Calculated properties

With RPBE + transition-state theory with r2SCAN vibrations, we obtain for Rh₂Si (space group Pnma) (0.2 atomic percent excess rhodium) (remark: the same calculation in r2SCAN missed its lab check on diffusion in compounds; a lower path may exist) a Arrhenius activation energy at 300 °C of the net-transport (not tracer) diffusivity of Rh (along b) of 2.61 eV, a log10 of the net-transport (not tracer) diffusivity of Rh in cm²/s at 100 °C (along b) of -35.9, a log10 of the net-transport (not tracer) diffusivity of Rh in cm²/s at 300 °C (along b) of -23.6 and a log10 of the net-transport (not tracer) diffusivity of Rh in cm²/s at 400 °C (along b) of -20.2.
Calculations on RhSi (space group P2₁3) (0.2 atomic percent excess silicon) with PBEsol + transition-state theory with r2SCAN vibrations (remark: the same calculation in r2SCAN missed its lab check on diffusion in compounds; a lower path may exist) yield a Arrhenius activation energy at 300 °C of the net-transport (not tracer) diffusivity of Rh of 2.87 eV, a log10 of the net-transport (not tracer) diffusivity of Rh in cm²/s at 100 °C of -41.0, a log10 of the net-transport (not tracer) diffusivity of Rh in cm²/s at 300 °C of -27.5 and a log10 of the net-transport (not tracer) diffusivity of Rh in cm²/s at 400 °C of -23.7.